According to DFT-r2SCAN, monoclinic Pd(SeO₃)₂ (No. 14) (calculated at 600 K) has a lattice thermal conductivity within one 100 nm grain (a) of 5.9 W/(m K), a lattice thermal conductivity within one 100 nm grain (b) of 2.7 W/(m K) and a lattice thermal conductivity within one 100 nm grain (c) of 4.1 W/(m K).
At the DFT-r2SCAN level, tetragonal PrBi₂O₄Cl (No. 123) shows a highest phonon frequency of 558 cm-1, a highest longitudinal phonon frequency at gamma of 527 cm-1, a mean phonon frequency of 249 cm-1, a Debye temperature of the mean phonon frequency of 478 K, a widest phonon gap of 0 cm-1 and a zero point energy of 46.3 meV/atom.
According to DFT-r2SCAN, β-trigermanium tetranitride (calculated at 600 K) has a median speed (heat carriers along the best direction) of 3.2 km/s and a median lifetime (heat carriers along the best direction) of 9.0 ps.
According to r²SCAN+U, orthorhombic MgVF₄ (No. 65) has a vibrational free energy (50 K) of 57 meV/atom, a vibrational free energy (100 K) of 56 meV/atom, a vibrational free energy (200 K) of 47 meV/atom, a vibrational free energy (298 K) of 29 meV/atom, a vibrational free energy (600 K) of -62 meV/atom and a vibrational free energy (1000 K) of -239 meV/atom.